Task: estimate the GGA-PBEsol result for Sn5SSe3Te (R3m, No. 160) (+1.5% uniaxial strain along [0001]) (remark: without LO-TO splitting).
Answer: maximum zone-center phonon frequency (no LO-TO splitting) 197 cm-1

Q: What does GGA-PBEsol give for BeCd2ZnS4 (R3m) (+1.2% uniaxial strain along [11-20]) (remark: without LO-TO splitting)?
A: The maximum zone-center phonon frequency (no LO-TO splitting) is 602 cm-1.

Task: estimate the SevenNet-l3i5 (machine-learned potential) result for Pb4ZnS4Se (R3m, No. 160) (remark: without LO-TO splitting).
Answer: maximum zone-center phonon frequency (no LO-TO splitting) 238 cm-1

Task: estimate the HISS result for the Mg-Ir-Cu compound Mg4IrCu (I422, No. 97) (at 5 GPa) (remark: without LO-TO splitting).
Answer: maximum zone-center phonon frequency (no LO-TO splitting) 330 cm-1

Q: What does GGA-PBEsol give for MgCdHg2Se4 (I-42m) (remark: without LO-TO splitting)?
A: The maximum zone-center phonon frequency (no LO-TO splitting) is 270 cm-1.

Task: estimate the GGA-PBEsol result for Al5P4As (R3m, No. 160) (remark: without LO-TO splitting).
Answer: maximum zone-center phonon frequency (no LO-TO splitting) 465 cm-1

Q: What does r²SCAN give for Ca4N2ClI (R-3m, No. 166) (remark: without LO-TO splitting)?
A: The maximum zone-center phonon frequency (no LO-TO splitting) is 492 cm-1.

Q: What does BEEF-vdW give for indium gallium selenide (InGaSe2) (P3m1, No. 156) (+4.5% shear strain between [11-20] and [0001]) (remark: without LO-TO splitting)?
A: The maximum zone-center phonon frequency (no LO-TO splitting) is 253 cm-1.

Q: What does r²SCAN give for vanadium tantalum phosphide (VTaP2) (P-3m1, No. 164) (on the lattice of VWP2) (remark: without LO-TO splitting)?
A: The maximum zone-center phonon frequency (no LO-TO splitting) is 447 cm-1.

Q: What does r²SCAN give for MgLaPtGe2 (I-4m2) (remark: without LO-TO splitting)?
A: The maximum zone-center phonon frequency (no LO-TO splitting) is 302 cm-1.

Q: What does r²SCAN give for CsNO2 (Cm, No. 8) (remark: without LO-TO splitting)?
A: The maximum zone-center phonon frequency (no LO-TO splitting) is 1349 cm-1.

Q: What does HSE12s give for strontium ruthenium aluminum oxide (Sr2RuAlO6) (Fm-3m, No. 225) (+1.5% biaxial strain in the (001) plane) (remark: not the ground state; without LO-TO splitting)?
A: The maximum zone-center phonon frequency (no LO-TO splitting) is 851 cm-1.